{"compound": "Ge2Si", "space_group": "C2", "system": "(100) surface, 8.3 Å film, hydrogen-capped", "method": "GGA-PBEsol", "γ (relative to bulk and molecular H2) [J/m²]": 0.469}
{"compound": "BiCuO2", "space_group": "Immm", "system": "O-site H, 1 in 16", "method": "GGA-PBEsol", "theoretical largest gap near EF [eV]": 0.597, "theoretical gap between the highest occupied and lowest unoccupied levels [eV]": 0.000}
{"compound": "Ti4N2AsSb", "space_group": "P-6m2", "system": "Si substituting for As, 1 in 4", "method": "r²SCAN", "energy of substitution [eV]": 1.08}
{"compound": "MnMg15", "space_group": "P-6m2", "system": "neutral Mg monovacancy (site 3 of 5), 48-atom cell, Mg-rich", "method": "SevenNet-l3i5 (machine-learned potential)", "formation energy [eV]": 0.72}
{"compound": "(001)-oriented Ni8PtCo2 surface", "space_group": "C2/m", "system": "10.7 Å film", "method": "BEEF-vdW", "remark": "doubtful: it includes the strain energy of another functional's geometry", "surface energy [J/m²]": 2.45}
{"compound": "ZnPbTe2", "space_group": "R3m", "method": "r2SCAN+D3(BJ)", "directional harmonic mean hole mass ⟨1/mh*⟩⁻¹ [m_0]": 0.410}
{"compound": "(100)-oriented PtCaBa surface", "space_group": "P4/nmm", "system": "4.7 Å film", "method": "r2SCAN+rVV10", "surface energy [J/m²]": 0.40}
{"compound": "Nb5Mo4Cu", "space_group": "P4/mmm", "system": "neutral Cu-on-Mo antisite (8-fold site), 40-atom cell, from the pure elements", "method": "SevenNet-0 (machine-learned potential)", "formation energy [eV]": 1.16}
{"compound": "(001)-oriented Fe4Mo surface", "space_group": "I4/mmm", "system": "14.5 Å film", "method": "r²SCAN", "theoretical electronic band gap [eV]": 0.00}
{"compound": "Ti3B2", "space_group": "P4/mbm", "system": "neutral B monovacancy, 30-atom cell", "method": "HSEsol", "DOS within ~0.4 eV of EF [states/eV per atom]": 0.768}
{"compound": "FeSi4As2P2", "space_group": "P1", "method": "HSE", "mean separation ⟨d⟩ between arsenic and its 4 closest neighbors [Å]": 2.372}
{"compound": "BaMo3Te3", "space_group": "P63/m", "system": "(0001) surface, 11.4 Å film", "method": "rMS-RPBEl", "E_vac − EF [eV]": 3.08}
{"compound": "L12 PdCu3", "space_group": "Pm-3m", "system": "Ge substituting for Pd, 1 in 8", "method": "LDA", "remark": "doubtful: it includes the strain energy of another functional's geometry", "energy of substitution [eV]": -0.01}
{"compound": "(110)-oriented AuMg2Sr surface", "space_group": "Cmcm", "system": "8.2 Å film", "method": "GGA-PBEsol", "remark": "doubtful", "DOS within ~0.2 eV of EF [states/eV per atom]": 0.786}
{"compound": "AlGa4N3P2", "space_group": "C2", "system": "Ga-site In (4-fold site), 1 in 12", "method": "r²SCAN", "energy of substitution [eV]": 0.99}
{"compound": "Cu2Pt2Co", "space_group": "R-3m", "method": "LDA", "remark": "doubtful: it includes the strain energy of another functional's geometry", "heat of formation [eV atom⁻¹]": -0.02}